First-principles data

crystal, symmetry, system, theory, remark, highest zone-center phonon [cm⁻¹]
Ir3Au5, "P4/mmm, #123", -, SevenNet-l3i5 (machine-learned potential), without LO-TO splitting, 186
C10H4F2O2Se, "Pnma, #62", -, rVV10, without LO-TO splitting, 3183
URh2Si2, "P4/nmm, #129", -, GGA-PBEsol, without LO-TO splitting, 434
NbPd, P4/nmm, -, GGA-PBEsol, without LO-TO splitting, 234
Sc2MnCuGe4, "Amm2, #38", -, SevenNet-l3i5 (machine-learned potential), without LO-TO splitting, 270
VAg2, "Immm, #71", -, GGA-PBEsol, not the ground state; doubtful; without LO-TO splitting, 204
Ca2ScNbO6, "Fm-3m, #225", -, SevenNet-l3i5 (machine-learned potential), without LO-TO splitting, 859
MgCd4S3Se2, "C2/m, #12", -, PET-OMat-S (machine-learned potential), without LO-TO splitting, 244
Pt4Ag3Sn, "I4/mmm, #139", -, GGA-PBEsol, without LO-TO splitting, 193
MnFe2Ge3, "Cmmm, #65", -, GGA-PBEsol, without LO-TO splitting, 336
C4H6N2S2Pb, Pmmn, -, rVV10, without LO-TO splitting, 3127
TiNbAs, "P4/nmm, #129", -, GGA-PBEsol, without LO-TO splitting, 282
NdRh6Ge4, P-6m2, -, SevenNet-0 (machine-learned potential), without LO-TO splitting, 229
Mo2SSe3, "P3m1, #156", "+3% biaxial strain in the (0001) plane, other dimensions held", GFN1-xTB (tight binding), doubtful: it relaxed to a cell whose proportions differ from the given one's by over 8%; without LO-TO splitting, 346
Ga3Se3S, "R-3m, #166", -, SevenNet-0 (machine-learned potential), without LO-TO splitting, 245
NbV3, "P4/nmm, #129", -, SevenNet-l3i5 (machine-learned potential), without LO-TO splitting, 234
cesium tetrabromomanganate(II), "I4/mmm, #139", -, GGA-PBEsol, not the ground state; without LO-TO splitting, 161
LiHfCoGe, "F-43m, #216", -, MACE-MPA-0 (machine-learned potential), without LO-TO splitting, 491
PbSiP2, "I-42d, #122", -, GGA-PBEsol, without LO-TO splitting, 492
Li4RhAg3, R-3m, -, GGA-PBEsol, without LO-TO splitting, 439
LaCuO3, Ama2, -, GGA-PBEsol, without LO-TO splitting, 650
La3In2Ga, "P-3m1, #164", -, HSE06, without LO-TO splitting, 147
Pd4InSn2Sb, "Pmm2, #25", -, GGA-PBEsol, without LO-TO splitting, 185
Pb7S5Se2, "R-3m, #166", -, PET-OMat-S (machine-learned potential), without LO-TO splitting, 221
Hf3TiCu2, "Amm2, #38", -, PET-OMat-S (machine-learned potential), without LO-TO splitting, 222
Ti4IrRh3As4, "P-43m, #215", -, PET-OMAD-S+D3(BJ) (machine-learned potential), without LO-TO splitting, 310
Al7P2BiSb4, "R3m, #160", -, PET-OMat-S (machine-learned potential), without LO-TO splitting, 417
C6H2F4, P21/c, at 2 GPa, r2SCAN+D3(BJ), without LO-TO splitting, 3265
europium oxybromide, "R-3m, #166", -, SevenNet-l3i5 (machine-learned potential), without LO-TO splitting, 379
IrFe5, "C2/m, #12", -, PET-OMat-S (machine-learned potential), without LO-TO splitting, 240
ScNbF8, "Amm2, #38", -, GGA-PBEsol, without LO-TO splitting, 719
Ba4NiAu, "C2/m, #12", -, MACE-MPA-0 (machine-learned potential), without LO-TO splitting, 105